DFT results

formula & space group & lab value & functional & calculated bandgap [eV] \\
\hline
orthorhombic Ba$_2$In$_2$Si$_3$O$_{10}$S & Pca2$_1$, no. 29 & Ba2In2Si3O10S (orthorhombic): band gap 4.64 eV & HSE06 hybrid DFT & 4.45 \\
Mn3Fe5O12 & P1 & - & HSE06 hybrid DFT & 2.22 \\